* MgCd4Se2Te3 [I-4m2, no. 119], uniaxial strain ε = +1.5% along [110]: revPBE computed minimum direct energy gap 0.898 eV
* Sc3Si6N11 [P4bm, no. 100], using the Y3Si6N11 cell parameters: PBE+rVV10L computed minimum direct energy gap 2.519 eV
* Sn3Ge5Se7Te [Pm, no. 6], under +1.8% shear between [100] and [010]: HSE06@PBE computed minimum direct energy gap 1.060 eV
* rutile TiO2, P = 4.5 GPa: PBEsol+U computed minimum direct energy gap 2.327 eV [expt.: TiO2 (rutile, P42/mnm) at ambient pressure: smallest direct gap = 3.2 eV]
* Al4Se3S [P3m1], on the lattice of Ga4Se3S: HSE06 computed minimum direct energy gap 2.793 eV
* H2CdSnO4 [Pm, no. 6]: HSE06@PBE computed minimum direct energy gap 2.733 eV
* Cd4Se3Te [P3m1]: HSE06 computed minimum direct energy gap 1.060 eV
* trigonal Te [P3_121, no. 152]: GGA-PBE computed minimum direct energy gap 0.186 eV [expt.: band gap = 0.33 eV (0 K)]
* Al2PSb [R3m, no. 160], using the Al2PAs cell parameters: HSE06 computed minimum direct energy gap 1.269 eV
* KInF4 [I-4m2, no. 119]: GW (G0W0 from PBE) computed minimum direct energy gap 7.562 eV
* Al2SeS [P-6m2, no. 187]: vdW-DF computed minimum direct energy gap 2.182 eV
* GaAlN2 [Pmc2_1, no. 26]: GGA-PBE computed minimum direct energy gap 3.051 eV